PET-OMat-S (machine-learned potential) predicts that cadmium silicide (CdSi<sub>2</sub>) (space group P-3m1, #164) has an enthalpy of formation of 0.27 eV atom⁻¹.
PET-OMAD-S (machine-learned potential) predicts that ZrTiGe2 (space group R-3m) has an enthalpy of formation of -0.67 eV atom⁻¹.
LDA predicts that Al<sub>3</sub>P<sub>2</sub>As (space group P3m1, #156) has an enthalpy of formation of -0.56 eV atom⁻¹.
r²SCAN predicts that TiInN2 (space group P4/nmm) (2 + 2 superlattice) has an enthalpy of formation of -0.78 eV atom⁻¹.
PBEsol predicts that Pd<sub>2</sub>AuCuSn intermetallic (space group P3m1, #156) has an enthalpy of formation of -0.13 eV atom⁻¹.
PBE gives AlB2-type TiB<sub>2</sub> (remark: doubtful: it includes the strain energy of another functional's geometry) an enthalpy of formation of -1.05 eV atom⁻¹. In experiments on it, the formation enthalpy is -72 kcal/mol (298 K).
MACE-MPA-0 (machine-learned potential) predicts that CsCl-type MgPd has an enthalpy of formation of -0.74 eV atom⁻¹.
PBE predicts that KO<sub>3</sub>Br (space group R3m, #160) has an enthalpy of formation of -0.56 eV atom⁻¹. As measured, KO3Br (R3m) has a formation enthalpy of -360.2 kJ/mol (298 K).